{"formula": "ZnTe", "sg": "Cmcm", "case": "at the lattice parameters of MnTe", "xc": "DFT (PBEsol)", "remark": "doubtful", "mean distance between the zinc site and the 8 closest atoms [angstrom]": 2.823}